Simulation summary

[r²SCAN+U+rVV10] Ca5Mn3Cl16 (space group Cm): average volume per atom = 26.4 A^3/atom
[r²SCAN] CaK3F6 (space group P2_1/c, No. 14): average volume per atom = 18.5 A^3/atom
[r²SCAN] Pt9NiHf2 (space group P4/mmm, No. 123): average volume per atom = 15.6 A^3/atom
[r²SCAN+rVV10] UY3K3S8 (space group R-3m, No. 166): average volume per atom = 27.3 A^3/atom